First-principles data

formula	system	method	result
intermediate in the gas-phase ligand-exchange reaction ReF$_{6}$ + BCl$_{3}$ → ReClF$_{5}$ + BCl$_{2}$F	doublet (S = 1/2), with the breaking bond not yet broken and the forming bond already formed	ωB97X-D3(BJ)	Re-F distance (bond that the reaction breaks) 2.17 Å; Re-F Mayer bond order (bond that the reaction breaks) 0.36; B-Cl distance (bond that the reaction breaks) 1.98 Å; B-Cl Mayer bond order (bond that the reaction breaks) 0.75; Re-Cl distance (bond that the reaction forms) 2.46 Å; Re-Cl Mayer bond order (bond that the reaction forms) 0.69
transition state for gas-phase ligand exchange between ReF₆ and AlCl₃ to give ReClF₅ and AlCl₂F	doublet path, step 2 of 2	ωB97X-D3(BJ)	Re-F distance (bond that the reaction breaks) 2.47 Å; Re-F Mayer bond order (bond that the reaction breaks) 0.19; Al-Cl distance (bond that the reaction breaks) 2.36 Å; Al-Cl Mayer bond order (bond that the reaction breaks) 0.53; Re-Cl distance (bond that the reaction forms) 2.35 Å; Re-Cl Mayer bond order (bond that the reaction forms) 0.79
vapor-phase conversion of ReF$_{6}$ and AlI$_{3}$ into ReF$_{5}$I and AlFI$_{2}$ by exchange of ligands	-	ωB97X-D3(BJ)	Re-F distance (reacting bond in the first reactant) 1.82 Å; Re-F Mayer bond order (reacting bond in the first reactant) 1.07; Hirshfeld charge on the Re in the first reactant 0.92 e; Al-I distance (reacting bond in the second reactant) 2.43 Å; Al-I Mayer bond order (reacting bond in the second reactant) 1.29; Hirshfeld charge on the Al in the second reactant 0.35 e